* MoBr4 adsorbed on Si-terminated tetragonal MoSi2(112) precovered with 6.5 CH3 per nm², 1.24 nm² cell: r2SCAN+rVV10//rev-vdW-DF2 (remark: the same calculation in rev-vdW-DF2 missed its lab check on clean surfaces; the surface itself rearranges; the layer rearranges into a higher form than its reference, and a lower one may exist; an adsorbed state may be short-lived; the layer has a lower arrangement that the search missed; may include a further rebuilding of the surface) adsorbate binding energy (negative = attractive) -0.12 eV
* the reaction SiH3Cl* → SiH3* + Cl* on Si-terminated IrSi(011) (axes b < a < c) precovered with 7.6 Si per nm², 1.57 nm² cell: r2SCAN+rVV10//rev-vdW-DF2 (remark: the same calculation in rev-vdW-DF2 missed its lab check on clean surfaces' barriers; the surface itself rearranges) activation barrier for the back reaction starting from separately adsorbed products 1.73 eV
* bare θ-TaN(0001), ending in Ta, ordered monolayer of the carboxylic acid C5H10O2 (R-COOH → RCOO* + ½ H2, R = butyl), 3.84 molecules per nm², 2 per cell: optB88-vdW on rev-vdW-DF2 geometries (remark: not checked against measurements; the uncoated surface has a lower, rebuilt form; a carboxylate has bent over, and binds through its carbon too) reaction energy per molecule relative to the uncoated surface and gas-phase molecules (negative = favorable) -3.70 eV
* gaseous Co(acac)(C4H6), name: (acetylacetonato)(butadiene)cobalt: G0W0@ωB97X-D3(BJ)//ωB97X-D3(BJ) (remark: not checked against measurements; spin-contaminated) vertical ionization energy from occupied level 43 (counted from the HOMO, degenerate levels as one) 31.1 eV
* GaAlSb$_2$ in P$\bar{4}$m2, As in an interstitial position, an ordered alloy: r2SCAN+rVV10 Bader charge on As for defect charge state q = +1 -0.48 e, Bader charge on As for defect charge state q = 0 -1.09 e, Bader charge on As for defect charge state q = -1 -1.16 e
* wurtzite Zn$_{0.67}$Mg$_{0.33}$O with 4.17% uncompensated vacancies on the oxygen sublattice, stress-free, one quasi-random Zn32Mg16O46 cell, uniform polarization reversal through the layered hexagonal structure: HSE06 on r2SCAN+rVV10 geometries calculated band gap E$_g$ (at the transition state) 2.54 eV
* Mg/Mo co-substituted Pca2₁ HfO$_2$ (Mg on 6.25% of cation sites, Mo on 6.25% of cation sites), stress-free, one quasi-random Hf28Mg2Mo2O64 cell, uniform polarization reversal through the tetragonal structure: r2SCAN+rVV10 (remark: the tetragonal structure is distorted) average volume per cation in the transition-state structure 33.23 Å3, calculated band gap E$_g$ (at the transition state) 2.45 eV
* W replacing Al at the θ-CuAl$_2$(001)/WC-type TaN(0001) coincidence interface (Al-terminated CuAl$_2$, Ta-terminated TaN), one solute atom per 1.08 nm², matched at 3:15 surface cells, rotated by 15°, TaN strained by 0.1% and -3.7%: PBEsol (remark: the same calculation in r2SCAN missed its lab check; an idealized interface, with no sites tried inside the TaN; a lower, rearranged form isn't counted; the conductor would break within itself first; the fracture surfaces are metastable) Rice-Wang strengthening energy per solute atom (positive = strengthening, negative = embrittling), solute remaining on the CuAl$_2$ surface -0.75 eV